* Al2In4N5P (P3m1): MACE-MPA-0 (machine-learned potential) energy of formation -0.3 eV per atom
* TiTaNi4 (F-43m): DFT-PBE energy of formation -0.3 eV per atom
* Sn2Cu3Ag3 (Pmm2): DFT-PBE energy of formation 0.1 eV per atom
* NbErC2 (R-3m): DFT-r2SCAN (remark: doubtful: it includes the strain energy of another functional's geometry) energy of formation -0.5 eV per atom